Simulation summary

When Li4Sr4Bi3Sb in I4mm, No. 107 is calculated with r²SCAN, the calculated energy gap is 1.05 eV.
We ran mBEEF on neutral antisite Cu on the Rh sublattice in RhCu in P4/nmm, No. 129 (supercell size: 32 atoms) and found that its density of states within about 0.4 eV of the Fermi energy is 0.884 states/eV per atom.